compound	space group	system	functional	result	experimental value
cubic La2O3	Ia-3	-	GGA-PBE	ΔHf -3.5 eV atom⁻¹	La2O3 (A-type hexagonal, P-3m1): formation enthalpy = -1793.7 kJ/mol
Te3MoO12	R-3	+1% biaxial strain in the (0001) plane	WC	theoretical band gap Eg 1.5 eV	-